First-principles data

DFT-PBE predicts that CrNbO6PbSr [F-43m, cubic] (biaxially strained by -0.75% in the (001) plane) has a magnetic moment of 0.30 μB per atom.